First-principles data

Task: estimate the r²SCAN+rVV10 result for C$_7$H$_{12}$O$_2$ in #4.
Answer: heat of formation -0.3 eV atom⁻¹

Q: What does r²SCAN give for TaMoMn4 in F-43m?
A: The Mn-projected spin moment magnitude from a calculation with spin-orbit coupling is 2.90 μ_B.

Q: What does r²SCAN shifted to the HSE06 gap give for Au1 Mg1 O6 Se2 in #12?
A: The static index of refraction (electronic only) is 2.04, the ε$_∞$ is 4.16, the n at 589 nm is 2.47, the double refraction at long wavelengths is 0.446, the birefringence at a wavelength of 589 nm is 1.270 and the photon energy at which the direct absorption coefficient reaches 1 μm⁻¹ is 2.34 eV.

Q: What does r²SCAN give for In1 Sr3 Zn1 in #63?
A: The C$_{44}$ is 15.3 GPa, the C$_{55}$ is 13.5 GPa and the C$_{66}$ is 16.8 GPa.

Task: estimate the r²SCAN result for Sc6NiRh in I4/mmm.
Answer: saturation magnetization 0.28 T and DOS spin polarization at E$_F$ 52 %

Task: estimate the r²SCAN result for Fe8 Nb3 Pt1 in #156.
Answer: saturation magnetization 1.27 T and DOS spin polarization at E$_F$ 8 %

Task: estimate the r²SCAN result for Dy7 Ir2 Te2 in #44.
Answer: average Bader volume of Dy 20.6 Å³, average Bader volume of Ir 36.3 Å³ and average Bader volume of Te 37.8 Å³

Task: estimate the r²SCAN result for Au2 Y3 Zn1 in #123 (remark: metallic, and in good metals electrons carry most of the heat).
Answer: Pugh ratio (K/G) 2.30, longitudinal sound velocity 3.86 km/s, S-wave velocity V$_S$ 2.03 km/s, mean sound velocity v$_m$ 2.27 km/s, Debye temperature θ$_D$ 238 K and minimum lattice thermal conductivity 0.55 W/mK

Q: What does r²SCAN+rVV10 give for C$_9$H$_{15}$N$_5$O$_3$ in #2?
A: The shear modulus of elasticity is 7.4 GPa, the Young's modulus of elasticity is 19.5 GPa, the Poisson ratio is 0.32, the density is 1.58 g/cc, the K is 16.2 GPa and the elastic anisotropy (universal index) is 6.0.

Task: estimate the r²SCAN result for Pt4 Sc3 Si4 in #71.
Answer: optical reflectivity R at 450 nm 43 %, optical reflectivity R at 550 nm 49 %, optical reflectivity R at 633 nm 50 % and optical reflectivity R at 650 nm 49 %

Q: What does r²SCAN give for BaCoZn3 in Pm-3m?
A: The cell volume per atom is 21 Å^3/atom.

Q: What does r²SCAN give for Sr3WO5Cl2 in Cmcm?
A: The hole eff. mass (a direction) is 1.1 mₑ and the hole effective mass along c is 1.9 mₑ.

Q: What does r²SCAN give for Au1 V1 Zn1 in #63?
A: The net magnetization is 0.0 μB/atom.

Q: What does r²SCAN+rVV10 give for La5 Ni1 Te2 in #55?
A: The Ni local moment is 0.25 μ_B.

Task: estimate the r²SCAN+U result for lithium hexafluoroferrate(III) (Li$_3$FeF$_6$) in #33.
Answer: N$_v$ at 300 K 1.3e+21 per cm³, energy separation to the next valence band of the same spin 0.00 eV and absolute VBM↑–VBM↓ separation 0.74 eV

Task: estimate the r²SCAN+rVV10 result for Cs2 Hg1 Te2 Tl2 in #12.
Answer: electron DOS mass m$_{de}$ 0.82 mₑ, CB effective density of states at 300 K 1.8e+19 per cm³, energy separation to the next conduction band 1.14 eV, effective mass (holes) 0.47 mₑ, valence-band density-of-states effective mass 1.5 mₑ and N$_v$ at 300 K 4.4e+19 per cm³